crystal & symmetry & case & theory & E_form [eV atom⁻¹] \\
\hline
TaSeS & Cm, #8 & - & r2SCAN+D3(BJ) & -1.08 \\
Lu₄Sb₂BiAs & R3̄m, #166 & superlattice with 2/2 periodicity & DFT-PBEsol & -1.05 \\